DFT-PBEsol gives O substituting for N in HfN (P63/mmc) (1 in 24) a density of states within about 0.4 eV of the Fermi level of 0.249 states/eV per atom.
DFT-r2SCAN gives Mn_Hf in dihafnium sulfide (P63/mmc) (1/16 substitution) a density of states within about 0.4 eV of the Fermi level of 0.327 states/eV per atom, a spin polarisation near the Fermi level of 2.90 %, a net spin moment of the cell of 4.481 μB and a largest spin moment on one atom of 4.152 μB.
DFT-HSE06 predicts that a neutral Ga-on-Mg antisite in Mg2Ga5 (I4/mmm) (28-atom cell) (remark: doubtful) has a density of states within about 0.4 eV of the Fermi level of 0.222 states/eV per atom.
DFT-r2SCAN predicts that copper(III) oxide (Cmmm) has a density of states within about 0.4 eV of the Fermi level of 0.345 states/eV per atom, a spin polarisation near the Fermi level of -17.35 % and a largest spin moment on one atom of 0.707 μB.